Crystal & Symmetry & Case & Method & Result & observed \\
\hline
Sn2InTaO6 & P4/mmm & - & DFT (PBE) & density 7.464 g/cm³; ⟨d$_{NN}$⟩ 2.163 Å; cell parameter a 4.100 Å; lattice parameter c 8.326 Å; average nearest-neighbor distance at the 6-coordinate In site 2.099 Å & - \\
CdSnSSe & P4/mmm & - & DFT (PBE) & density 5.857 g/cm³; ⟨d$_{NN}$⟩ 2.878 Å; cell parameter a 4.070 Å; lattice parameter c 5.856 Å; average nearest-neighbor distance at the 6-coordinate Cd site 2.895 Å & - \\
KSbO$_{2}$ & C2/c & - & DFT (PBEsol) & density 4.313 g/cm³; ⟨d$_{NN}$⟩ 2.155 Å; cell parameter a 7.834 Å; lattice parameter b 8.245 Å; lattice parameter c 5.608 Å; ∠(a, c) of the conventional cell 124.9 degrees & - \\
TiHfCa$_{3}$O$_{7}$ & I4mm & - & DFT (r2SCAN) & density 4.886 g/cm³; ⟨d$_{NN}$⟩ 2.071 Å; cell parameter a 3.972 Å; lattice parameter c 19.76 Å; mean radius of the first coordination shell around the calcium site 2.720 Å & - \\
ZnCaO$_{2}$ & P$\bar{6}$m2 & - & DFT (r2SCAN) & density 4.077 g/cm³; ⟨d$_{NN}$⟩ 2.175 Å; cell parameter a 3.767 Å; lattice parameter c 4.555 Å; average nearest-neighbor distance at the 5-coordinate Ca site 2.216 Å & - \\
2H-vanadium(IV) selenide & - & - & PBE+D3(BJ) & density 6.027 g/cm³; ⟨d$_{NN}$⟩ 2.479 Å; cell parameter a 3.294 Å; lattice parameter c 12.25 Å; minimum V–neighbor distance d$_{min}$ 2.479 Å & - \\
Cd$_{2}$GeSiN$_{4}$ & Pc & - & DFT (PBE) & density 6.162 g/cm³; ⟨d$_{NN}$⟩ 1.918 Å; cell parameter a 5.400 Å; lattice parameter b 6.863 Å; lattice parameter c 5.549 Å; ∠(a, c) of the conventional cell 90.03 degrees & - \\
Ni$_{3}$Pd$_{2}$ & C2/m & ↑↓↑↓ spin stacking of (010) planes & DFT (PBE) & density 10.13 g/cm³; ⟨d$_{NN}$⟩ 2.548 Å & - \\
GaInSc$_{2}$N$_{4}$ & P3m1 & P3m1 site ordering, fraction of unlike pairs = 30% & DFT (PBE) & density 4.810 g/cm³; ⟨d$_{NN}$⟩ 2.067 Å; cell parameter a 3.480 Å; lattice parameter c 21.76 Å & - \\
MgCu3O4 & I4mm & - & rev-vdW-DF2 & density 4.782 g/cm³; ⟨d$_{NN}$⟩ 1.949 Å; cell parameter a 5.455 Å; lattice parameter c 6.512 Å; average nearest-neighbor distance at the 4-coordinate Cu site 1.943 Å & - \\
zinc-blende indium monoantimonide & F$\bar{4}$3m & (001) plane strained biaxially by +2% & DFT (PBEsol) & density 5.569 g/cm³; ⟨d$_{NN}$⟩ 2.841 Å; minimum first-shell distance around In 2.841 Å; largest In–ligand distance in the first coordination shell 2.841 Å; lattice strain perpendicular to the (001) planes -2.243 % & unstrained InSb (zincblende, F-43m): density 5780 kg/m³, or 5.78 g/cm³ (298 K) \\
SbBN$_{2}$ & P$\bar{6}$m2 & - & rev-vdW-DF2 & density 4.827 g/cm³; ⟨d$_{NN}$⟩ 1.966 Å; cell parameter a 3.406 Å; lattice parameter c 5.500 Å; average nearest-neighbor distance at the 3-coordinate Sb site 1.966 Å & - \\
Fe$_{2}$Th & Fd$\bar{3}$m & - & DFT (PBEsol) & density 12.02 g/cm³; ⟨d$_{NN}$⟩ 2.708 Å; cell parameter a 7.243 Å; average nearest-neighbor distance at the 6-coordinate Fe site 2.561 Å & - \\
MgCdHg8Se10 & P3m1 & - & DFT (r2SCAN) & density 7.168 g/cm³; ⟨d$_{NN}$⟩ 2.664 Å; cell parameter a 4.362 Å; lattice parameter c 35.59 Å; average nearest-neighbor distance at the 4-coordinate Hg site 2.680 Å & - \\
In2PAs & P-4m2 & - & DFT (PBE) & density 4.974 g/cm³; ⟨d$_{NN}$⟩ 2.615 Å; cell parameter a 4.293 Å; lattice parameter c 6.078 Å; average nearest-neighbor distance at the 4-coordinate In site 2.630 Å & - \\
NbSeTe & P-6m2 & - & PBE+D3(BJ) & density 7.138 g/cm³; ⟨d$_{NN}$⟩ 2.695 Å; cell parameter a 3.498 Å; lattice parameter c 13.15 Å; average nearest-neighbor distance at the 6-coordinate Nb site 2.695 Å & - \\